Calculated properties

Task: estimate the HSE06 result for In6AlP3As4 [R3m] (at 3 GPa).
Answer: calculated band gap Eg 0.00 eV